First-principles data

Ca4Pb4Mg4W3TeO24 (space group P1, No. 1) by r2SCAN+rVV10 => energy of formation -2.48 eV per atom
ordered HfTaCuGeSi2Se0.5S0.5 (space group P4mm, No. 99) by r2SCAN => energy of formation -0.65 eV per atom